Calculations on atomic F adsorbed on Mo/N-terminated β-Mo2N(001) with detailed balance with unit sticking on r2SCAN+rVV10//rev-vdW-DF2 (remark: the same calculation in rev-vdW-DF2 missed its lab check on binding energies) yield a log10 of the desorption rate constant in s⁻¹ at 200 °C of -41.4, a log10 of the desorption rate constant in s⁻¹ at 300 °C of -31.6 and a log10 of the desorption rate constant in s⁻¹ at 400 °C of -24.8.

Calculations on SiH4 adsorbed on Si-terminated ZrSi2(021) (axes c < a < b) with detailed balance with unit sticking on rev-vdW-DF2 (remark: this method missed its lab check on binding energies) yield a log10 of the desorption rate constant in s⁻¹ at 200 °C of 11.6, a log10 of the desorption rate constant in s⁻¹ at 300 °C of 12.1 and a log10 of the desorption rate constant in s⁻¹ at 400 °C of 12.4.

Calculations on CH3CH2NHCH3 on Ru(10-15) with detailed balance with unit sticking on r2SCAN+rVV10//rev-vdW-DF2 (remark: the same calculation in rev-vdW-DF2 missed its lab check on binding energies) yield a log10 of the desorption rate constant in s⁻¹ at 200 °C of -4.0, a log10 of the desorption rate constant in s⁻¹ at 300 °C of -0.3 and a log10 of the desorption rate constant in s⁻¹ at 400 °C of 2.3.

Calculations on MoF3 on Mo(321) with detailed balance with unit sticking on RPBE//rev-vdW-DF2 (remark: the same calculation in rev-vdW-DF2 missed its lab check on binding energies; some starts fell apart, so it may be short-lived) yield a log10 of the desorption rate constant in s⁻¹ at 200 °C of -21.1, a log10 of the desorption rate constant in s⁻¹ at 300 °C of -14.3 and a log10 of the desorption rate constant in s⁻¹ at 400 °C of -9.6.

Calculations on SiCl3OCH(CH2N(CH3)2)(CH3) adsorbed on the mixed Ni/Si-terminated NiSi(111) surface with detailed balance with unit sticking on optB88-vdW//rev-vdW-DF2 (remark: the same calculation in rev-vdW-DF2 missed its lab check on binding energies) yield a log10 of the desorption rate constant in s⁻¹ at 200 °C of 2.9, a log10 of the desorption rate constant in s⁻¹ at 300 °C of 5.7 and a log10 of the desorption rate constant in s⁻¹ at 400 °C of 7.6.

Calculations on CH3NC(CH3)NCH2 on Ni(111) with detailed balance with unit sticking on optB88-vdW//rev-vdW-DF2 (remark: the same calculation in rev-vdW-DF2 missed its lab check on binding energies) yield a log10 of the desorption rate constant in s⁻¹ at 200 °C of -8.2, a log10 of the desorption rate constant in s⁻¹ at 300 °C of -3.5 and a log10 of the desorption rate constant in s⁻¹ at 400 °C of -0.3.

Calculations on cyclopentadiene adsorbed on W(110) with detailed balance with unit sticking on r2SCAN+rVV10//rev-vdW-DF2 (remark: the same calculation in rev-vdW-DF2 missed its lab check on binding energies) yield a log10 of the desorption rate constant in s⁻¹ at 200 °C of -13.6, a log10 of the desorption rate constant in s⁻¹ at 300 °C of -8.0 and a log10 of the desorption rate constant in s⁻¹ at 400 °C of -4.2.

Calculations on AlH(N(CH3)2)2 adsorbed on Al-terminated RuAl(100) with detailed balance with unit sticking on RPBE//rev-vdW-DF2 (remark: the same calculation in rev-vdW-DF2 missed its lab check on binding energies) yield a log10 of the desorption rate constant in s⁻¹ at 200 °C of 0.1, a log10 of the desorption rate constant in s⁻¹ at 300 °C of 3.5 and a log10 of the desorption rate constant in s⁻¹ at 400 °C of 5.9.